Calculated properties

[r2SCAN meta-GGA] non-crystalline InGaZnO₄, O atom (bonded to 1 In and 3 Zn; 2.70 Å from the defect) at interstitial H (charge -1; as H on metal; nearest metals Ga at 1.7 Å, Zn at 1.8 Å, Ga at 2.9 Å, Zn at 2.9 Å and Ga at 3.2 Å) (remark: such values missed their lab check; a learned potential made the glass; usually not the lowest form at this charge): ¹⁷O quadrupolar coupling constant C_Q = 2.05 MHz, electric field gradient asymmetry parameter = 0.25